{"compound": "EuCsTe2", "space_group": "P63/mmc", "method": "DFT (PBEsol)", "lattice constant a [Å]": 4.598, "lattice constant c [Å]": 17.45, "density [g/cm³]": 5.613, "mean distance to the nearest neighbour [Å]": 3.302}
{"compound": "PbPd5As", "space_group": "P4/mmm", "system": "biaxially strained by -2.4% in the (001) plane", "method": "DFT (PBEsol)", "remark": "doubtful", "density of states within about 0.2 eV of the Fermi level [states/eV per atom]": 0.344, "energy relative to the unstrained cell [meV/atom]": 13.35}
{"compound": "Ru3ZrN4", "space_group": "Cmmm", "system": "at a pressure of 6 GPa", "method": "rev-vdW-DF2", "density of states within about 0.2 eV of the Fermi level [states/eV per atom]": 0.924}
{"compound": "TaLaP2", "space_group": "R-3m", "method": "HSE06 hybrid DFT", "computed band gap [eV]": 0.00}